GGA-PBEsol gives Zr2AuZn in Pmm2 an E_form of -0.4 eV per atom.
HSE predicts that rhombohedral AcKSe2 in R-3m (keeping the AcTlSe2 lattice) has a calculated band gap of 3.3 eV.
GGA-PBEsol predicts that tetragonal Zr2VMoGa2 in P-4m2 has a B_0 of 156 GPa.
WC predicts that tetragonal CoPtSi4 in P4/mmm has a density of states N(E) averaged over approximately E_F ± 0.2 eV of 0.211 states/eV per atom.
vdW-DF3-opt1 predicts that tetragonal BaPdRhGe2 in I-4m2 has a cell volume per atom of 21 A^3/atom.
r²SCAN gives tetragonal YAgCu in I4mm a density of states N(E) averaged over approximately E_F ± 0.2 eV of 0.389 states/eV per atom, a ⟨v_F⟩ of 5.943 10⁵ m/s, a directionally averaged bare plasma frequency of 4.692 eV, an ab-plane unscreened plasma frequency of 4.940 eV, an unscreened plasma frequency along c of 4.151 eV and a product of resistivity and electron mean free path, averaged over directions of 15.21 10⁻¹⁶ Ω m².
PET-OMat-S (machine-learned potential) predicts that Mn3Ni2 in Immm (remark: without LO-TO splitting) has a highest phonon wavenumber at q = 0 (without LO–TO splitting) of 305 cm-1.
r2SCAN+rVV10 predicts that tetragonal Ni4PdPt3 in I4/mmm has a cell volume per atom of 13 A^3/atom.